Simulation summary

Calculations on the C–vacancy complex (C_As–v_B) in zincblende BAs with HSE yield a magnetic moment (q = 0) of 2 μB, a magnetic moment (q = -2) of 2 μB and a magnetic moment (q = -3) of 1 μB.
With r²SCAN, we obtain for the (0001) surface of NiRh3Ga2 (P-3m1) (ending in half a plane of Rh over Ga) a work function of 4.62 eV.
Calculations on the F–H complex (F_O–Hᵢ) in wurtzite BeO (P6₃mc, no. 186) with r²SCAN yield a metastable (+1/+2) CTL above the VBM of 4.40 eV, a metastable (0/+1) CTL above the VBM of 2.60 eV, a metastable acceptor ionization energy (-1/0) of 8.23 eV, a metastable (-2/-1) CTL above the VBM of 7.35 eV and a metastable (-3/-2) CTL above the VBM of 8.73 eV.
With r²SCAN with HSE06 band edges, we obtain for an In dopant on a Cd site (In_Cd) in wurtz-stannite Li₂CdSnS₄ (at the allowed chemical potentials that minimize its formation energy) (remark: further charges may be stable) a defect formation energy with E_F halfway between the VBM and CBM of -0.18 eV.
Calculations on the (101) SrAu₂ZnSn surface (I4̄m2, no. 119) (outermost layer a half-occupied layer of Sr, subsurface Sn) with r²SCAN yield a work function of 3.05 eV.
Calculations on KTl₂IrBr₈ (P2/m, no. 10) with r²SCAN+rVV10 yield a total DOS at the Fermi energy calculated with SOC of 0.45 per eV per atom.
With HSE, we obtain for the Y–F complex (Y_Ca–Fᵢ) in cubic CaF₂ (remark: the host may rearrange around Y_Ca–F_i(-1)) a magnetic moment (q = -1) of 1 μB.
With r²SCAN+rVV10, we obtain for a statistically disordered mixed crystal of W₀.₂₅Ta₀.₇₅S₂ (R3m, no. 160) a volume per atom of 19.1 Å³ per atom.
Calculations on a Ge dopant on an Y site (Ge_Y) in cubic Y₂O₃ (Ia3̄, no. 206) with r²SCAN (remark: some electrons of Ge_Y(-2) may be the host's own; some electrons of Ge_Y(-3) may be the host's own) yield a (-3/-2) CTL above the VBM of 4.55 eV.
With r²SCAN+rVV10, we obtain for CsC₃N₃Se₃ (C2/c, no. 15) a computed band gap energy E_g of the free-standing monolayer of 1.82 eV and a computed minimum direct band gap of the monolayer of 1.86 eV.
With HSE, we obtain for migration of the Ag interstitial in diamond-cubic C (net charge 0, unpaired electrons: 3) (remark: If the spin changes on the way, to 1 unpaired electrons, the barrier in r2SCAN could be as low as 4.51 eV; If the spin changes on the way, to 1 unpaired electrons, the barrier in HSE06 could be as low as 4.36 eV) a three-dimensional diffusion barrier of 6.07 eV.
Calculations on the (110) surface of La3InTe6 (Cmc21) (ending in Te over La, Te, Te, La, Te, In and LaTe, from the bulk band edges) with r²SCAN+rVV10 yield an E_vac − E_CBM of 4.02 eV.
Calculations on the (101̄1) MgZn2-type ScRe₂ surface (outermost layer Re, subsurface ScRe) with r²SCAN yield a work function of 3.54 eV.
With r²SCAN with HSE06 band edges, we obtain for a Dy dopant on a Na site (Dy_Na) in KNa₂YSi₆O₁₅ (Imma, no. 74) (remark: further charges may be stable) a zero-phonon line (ZPL) for hole capture at q = 0 of 5.65 eV, a reorganisation energy λ for hole capture by a centre of charge 0 of 1.94 eV, a ⟨ħω⟩ (h⁺ capture, initial q = 0) of 65 meV, a classical activation energy for non-radiative capture of a hole by the defect with charge 0 of 1.77 eV, an emission peak energy for radiative hole capture in charge state 0 of 3.70 eV and an emission FWHM at 300 K for hole capture in charge state 0 of 0.91 eV.
Calculations on Sn on As's site in CsCdAsSe3 (P21/c) with r²SCAN+rVV10 with HSE06 band edges yield a number of unpaired spins in charge state +1 of 0.00, a number of unpaired spins in charge state 0 of 1 and a number of unpaired spins in charge state -1 of 0.00.
With r²SCAN+rVV10 with HSE06 band edges, we obtain for Si on B's site in BPS4 (I222) a number of unpaired spins in charge state +1 of 0.00, a number of unpaired spins in charge state 0 of 1 and a number of unpaired spins in charge state -1 of 0.00.